DFT results

We ran DFT-r2SCAN on CaAuZn4 (Cmcm) and found that its electrons per atom (filled shells, Au 5d) is 9.8, its band centre from the Fermi level (filled shells, Au 5d) is -5.13 eV, its electrons per atom (filled shells, Zn 3d) is 10 and its band centre from the Fermi level (filled shells, Zn 3d) is -7.46 eV.

We ran r2SCAN+rVV10 on triclinic C16H13BrO (P-1, #2) and found that its electrons per atom (filled shells, C 2p) is 2.8, its band centre from the valence band top (filled shells, C 2p) is -4.41 eV, its electrons per atom (filled shells, H 1s) is 0.7, its band centre from the valence band top (filled shells, H 1s) is -5.26 eV, its electrons per atom (filled shells, O 2p) is 4.6 and its band centre from the valence band top (filled shells, O 2p) is -2.64 eV.

We ran r2SCAN+rVV10 on monoclinic Ba-Sn-Bi compound Ba3Sn2Bi2 (C2/m, #12) and found that its electrons per atom (filled shells, Ba 5p) is 6.0, its band centre from the Fermi level (filled shells, Ba 5p) is -14.15 eV, its electrons per atom (filled shells, Sn 5s) is 1.7, its band centre from the Fermi level (filled shells, Sn 5s) is -7.04 eV, its electrons per atom (filled shells, Sn 5p) is 3.2 and its band centre from the Fermi level (filled shells, Sn 5p) is -2.15 eV.

When hexagonal Ca-Eu-Ag-Pb compound CaEu2Ag3Pb3 (P-6m2, #187) is calculated with DFT-r2SCAN, the electrons per atom (filled shells, Pb 6s) is 1.6, the band centre from the Fermi level (filled shells, Pb 6s) is -8.74 eV, the electrons per atom (filled shells, Pb 6p) is 3.2 and the band centre from the Fermi level (filled shells, Pb 6p) is -1.86 eV.

When monoclinic Cu-Au-Ga compound Cu2Au7Ga2 (C2/m, #12) is calculated with DFT-r2SCAN, the electrons per atom (filled shells, Ga 4p) is 2.5 and the band centre from the Fermi level (filled shells, Ga 4p) is -4.15 eV.

We ran DFT-r2SCAN on orthorhombic Cu-Ag compound Cu7Ag (Cmmm, #65) and found that its electrons per atom (filled shells, Cu 3d) is 9.8, its band centre from the Fermi level (filled shells, Cu 3d) is -2.89 eV, its electrons per atom (filled shells, Ag 4d) is 9.8 and its band centre from the Fermi level (filled shells, Ag 4d) is -5.55 eV.

When RbZnInBr4 (P21/m) is calculated with r2SCAN+rVV10, the electrons per atom (filled shells, Rb 4p) is 6.0, the band centre from the valence band top (filled shells, Rb 4p) is -9.87 eV, the electrons per atom (filled shells, Zn 3d) is 10, the band centre from the valence band top (filled shells, Zn 3d) is -6.02 eV, the electrons per atom (filled shells, In 5s) is 2.0 and the band centre from the valence band top (filled shells, In 5s) is -2.02 eV.

We ran DFT-r2SCAN on orthorhombic La-Pd-Zn compound La4Pd3Zn (Pmm2, #25) and found that its electrons per atom (filled shells, Zn 3d) is 9.9 and its band centre from the Fermi level (filled shells, Zn 3d) is -7.31 eV.

When monoclinic In-Sn compound In3Sn (C2/m, #12) is calculated with DFT-r2SCAN, the electrons per atom (filled shells, Sn 5p) is 2.3 and the band centre from the Fermi level (filled shells, Sn 5p) is -3.10 eV.

When orthorhombic Sr-Zn-Ga compound Sr3Zn4Ga4 (Immm, #71) is calculated with DFT-r2SCAN, the electrons per atom (filled shells, Zn 3d) is 10, the band centre from the Fermi level (filled shells, Zn 3d) is -7.38 eV, the electrons per atom (filled shells, Ga 4s) is 1.6, the band centre from the Fermi level (filled shells, Ga 4s) is -6.18 eV, the electrons per atom (filled shells, Ga 4p) is 3.2 and the band centre from the Fermi level (filled shells, Ga 4p) is -1.96 eV.

When orthorhombic Ti-Rh-Ga compound Ti5Rh6Ga (Immm, #71) is calculated with DFT-r2SCAN, the electrons per atom (filled shells, Ti 3d) is 2.7, the band centre from the Fermi level (filled shells, Ti 3d) is -2.45 eV, the electrons per atom (filled shells, Rh 4d) is 8.3, the band centre from the Fermi level (filled shells, Rh 4d) is -3.23 eV, the electrons per atom (filled shells, Ga 4s) is 1.2 and the band centre from the Fermi level (filled shells, Ga 4s) is -7.56 eV.

We ran r2SCAN+rVV10 on triclinic C26H30N8O6S2 (P-1, #2) and found that its electrons per atom (filled shells, N 2p) is 3.9, its band centre from the valence band top (filled shells, N 2p) is -5.47 eV, its electrons per atom (filled shells, S 3p) is 1.4 and its band centre from the valence band top (filled shells, S 3p) is -7.11 eV.

We ran r2SCAN+rVV10 on monoclinic C26H36N2O10Zn (C2, #5) and found that its electrons per atom (filled shells, N 2p) is 3.8, its band centre from the valence band top (filled shells, N 2p) is -3.98 eV, its electrons per atom (filled shells, H 1s) is 0.7, its band centre from the valence band top (filled shells, H 1s) is -5.03 eV, its electrons per atom (filled shells, Zn 3d) is 9.9 and its band centre from the valence band top (filled shells, Zn 3d) is -4.02 eV.

When monoclinic Eu2GaI (europium gallium iodide) (P21/m, #11) is calculated with r2SCAN+rVV10, the electrons per atom (filled shells, Eu 5d) is 1.5, the band centre from the Fermi level (filled shells, Eu 5d) is -2.69 eV, the electrons per atom (filled shells, Eu 4f) is 6.9, the band centre from the Fermi level (filled shells, Eu 4f) is -0.39 eV, the electrons per atom (filled shells, Ga 4s) is 1.1 and the band centre from the Fermi level (filled shells, Ga 4s) is -5.98 eV.

We ran DFT-r2SCAN on cubic Zr4Pd2N (zirconium palladium nitride) (Fd-3m, #227) and found that its electrons per atom (filled shells, Zr 4d) is 2.9, its band centre from the Fermi level (filled shells, Zr 4d) is -2.32 eV, its electrons per atom (filled shells, Pd 4d) is 9.1, its band centre from the Fermi level (filled shells, Pd 4d) is -3.92 eV, its electrons per atom (filled shells, N 2p) is 4.1 and its band centre from the Fermi level (filled shells, N 2p) is -4.62 eV.

We ran DFT-r2SCAN on Sc6SnAs2S3 (C2/m) and found that its electrons per atom (filled shells, As 4s) is 1.6, its band centre from the Fermi level (filled shells, As 4s) is -11.53 eV, its electrons per atom (filled shells, As 4p) is 4.1, its band centre from the Fermi level (filled shells, As 4p) is -3.36 eV, its electrons per atom (filled shells, S 3p) is 4.8 and its band centre from the Fermi level (filled shells, S 3p) is -5.29 eV.